Computed values

Task: estimate the HSE06 on r2SCAN geometries result for an O atom (bonded to 4 Ga; 3.22 Å from the defect) at interstitial H (charge -1; as a hydroxyl; nearest metals Ga at 2.6 Å, In at 2.7 Å, Ga at 2.8 Å, Ga at 3.1 Å and Ga at 3.2 Å) in amorphous In-Ga-O with In:Ga = 1:5 (remark: such values missed their lab check; a learned potential made the glass; metals trap two of the electrons, and in HSE06 such forms are almost never as stable as charge +1; includes a lasting rearrangement of the glass).
Answer: nuclear quadrupole coupling constant C_Q of ¹⁷O 3.41 MHz

Task: estimate the HSE06 on r2SCAN geometries result for an O atom (bonded to 4 Zn; 3.33 Å from the defect) at an O vacancy with one H 2.6 Å away (charge +1; as H on metal; the missing O was bonded to 1 In and 3 Zn; the metals nearest to the vacant site are Zn at 2.4 Å, Zn at 2.6 Å, Zn at 2.7 Å, In at 2.9 Å and Zn at 3.1 Å) in amorphous In-Zn oxide (In:Zn = 1:5) (remark: such values missed their lab check; a learned potential made the glass; includes a lasting rearrangement of the glass).
Answer: nuclear quadrupole coupling constant C_Q of ¹⁷O -2.69 MHz

Q: What does LAK on r2SCAN geometries give for an O atom (neighbours Ga at 1.86 Å (which has 4 O), Ga at 1.89 Å (4 O), In at 2.17 Å (7 O); 3.36 Å from the defect) at an O vacancy (charge +2; the missing O was bonded to 1 Ga and 2 Zn; nearest metals Zn at 2.3 Å, Zn at 2.4 Å, Zn at 2.9 Å, Ga at 3.0 Å and Ga at 3.1 Å) in amorphous indium gallium zinc oxide with an atomic ratio of In:Ga:Zn = 1:3:6 (remark: such values missed their lab check; a learned potential made the glass; includes a lasting rearrangement of the glass)?
A: The nuclear quadrupole coupling constant C_Q of ¹⁷O is 4.29 MHz and the EFG asymmetry parameter η is 0.64.

Task: estimate the LAK on r2SCAN geometries result for an O atom (bonded to 2 Ga and 1 Zn; 2.74 Å from the defect) at interstitial H (charge +1; as a hydroxyl; nearest metals Zn at 2.4 Å, Zn at 2.6 Å, Ga at 2.6 Å, In at 2.8 Å and Ga at 2.8 Å) in amorphous indium gallium zinc oxide with an atomic ratio of In:Ga:Zn = 1:1:2 (remark: such values missed their lab check; a learned potential made the glass).
Answer: nuclear quadrupole coupling constant C_Q of ¹⁷O 5.16 MHz

Q: What does r2SCAN give for an O atom (bonded to 1 In, 1 Ga and 1 Zn; 2.63 Å from the defect) at an O vacancy holding one H (charge -1; as H on metal; the missing O was bonded to 1 In, 1 Ga and 1 Zn; nearest metals In at 1.6 Å, Zn at 1.9 Å, Ga at 2.1 Å, Ga at 3.1 Å and Ga at 3.3 Å) in amorphous indium gallium zinc oxide with an atomic ratio of In:Ga:Zn = 1:2:1 (remark: such values missed their lab check; a learned potential made the glass; it may ionize in a larger cell; metals trap two of the electrons, and in HSE06 such forms are almost never as stable as charge +1; includes a lasting rearrangement of the glass)?
A: The nuclear quadrupole coupling constant C_Q of ¹⁷O is 5.15 MHz and the EFG asymmetry parameter η is 0.65.

Q: What does r2SCAN give for an O atom (bonded to 3 Ga; to 3 Ga and 1 Zn without the defect; 3.07 Å from the defect) at an O vacancy (charge +2; the missing O was bonded to 1 In, 1 Ga and 1 Zn; nearest metals Ga at 2.0 Å, Zn at 2.3 Å, In at 2.8 Å, Ga at 3.1 Å and Zn at 3.1 Å) in amorphous indium gallium zinc oxide with an atomic ratio of In:Ga:Zn = 1:4:1 (remark: such values missed their lab check; a learned potential made the glass; includes a lasting rearrangement of the glass)?
A: The nuclear quadrupole coupling constant C_Q of ¹⁷O is 5.79 MHz and the EFG asymmetry parameter η is 0.13.

Q: What does r2SCAN give for an O atom (bonded to 1 Ga and 2 Zn; 3.56 Å from the defect) at an O vacancy holding two H (charge +2; as one H on metal and a hydroxyl; the missing O was bonded to 1 Ga and 3 Zn; nearest metals Zn at 1.7 Å, Zn at 2.0 Å, Zn at 2.9 Å, Ga at 3.0 Å and Zn at 3.1 Å) in amorphous Ga-Zn-O with Ga:Zn = 1:2 (remark: such values missed their lab check; a learned potential made the glass; includes a lasting rearrangement of the glass)?
A: The nuclear quadrupole coupling constant C_Q of ¹⁷O is 3.75 MHz and the EFG asymmetry parameter η is 0.63.

Task: estimate the r2SCAN result for an O atom (bonded to 3 In; to 3 In and 1 Zn without the defect; 2.81 Å from the defect) at interstitial H (charge -1; as a hydroxyl; nearest metals Zn at 2.5 Å, Zn at 2.6 Å, Zn at 2.6 Å, In at 2.7 Å and In at 2.8 Å) in amorphous In-Zn-O with In:Zn = 2:1 (remark: such values missed their lab check; a learned potential made the glass; it may ionize in a larger cell; metals trap two of the electrons, and in HSE06 such forms are almost never as stable as charge +1).
Answer: nuclear quadrupole coupling constant C_Q of ¹⁷O 1.95 MHz and EFG asymmetry parameter η 0.16

Q: What does LAK on r2SCAN geometries give for an O atom (bonded to 1 Ga and 2 Zn; 3.68 Å from the defect) at an O vacancy (charge +2; the missing O was bonded to 1 Ga and 3 Zn; nearest metals Zn at 2.0 Å, Zn at 2.4 Å, Zn at 2.6 Å, Ga at 2.6 Å and Zn at 3.0 Å) in amorphous Ga-Zn oxide (Ga:Zn = 1:5) (remark: such values missed their lab check; a learned potential made the glass)?
A: The nuclear quadrupole coupling constant C_Q of ¹⁷O is 3.11 MHz.

Task: estimate the LAK on r2SCAN geometries result for an O atom (bonded to 1 In, 1 Ga and 1 Zn; 3.41 Å from the defect) at an O vacancy (charge 0; the missing O was bonded to 2 In and 1 Ga; nearest metals Ga at 1.6 Å, In at 1.8 Å, In at 2.5 Å, In at 3.3 Å and In at 3.5 Å) in amorphous In-Ga-Zn oxide (In:Ga:Zn = 4:1:1) (remark: such values missed their lab check; a learned potential made the glass).
Answer: nuclear quadrupole coupling constant C_Q of ¹⁷O 4.38 MHz

Task: estimate the LAK on r2SCAN geometries result for an O atom (bonded to 1 In and 3 Zn; 3.91 Å from the defect) at interstitial H (charge -1; as H on metal; nearest metals Zn at 1.5 Å, Zn at 1.8 Å, Zn at 2.1 Å, Zn at 2.7 Å and Zn at 3.1 Å) in amorphous In-Zn-O with In:Zn = 1:3 (remark: such values missed their lab check; a learned potential made the glass; usually not the lowest form at this charge).
Answer: nuclear quadrupole coupling constant C_Q of ¹⁷O 3.18 MHz

Q: What does HSE06 on r2SCAN geometries give for an O atom (bonded to 2 Ga and 2 Zn at 1.93 to 2.08 Å) in amorphous Ga-Zn-O with Ga:Zn = 2:1 (quenched structure 8, no defects) (remark: such values missed their lab check; a learned potential made the glass)?
A: The nuclear quadrupole coupling constant C_Q of ¹⁷O is 2.58 MHz.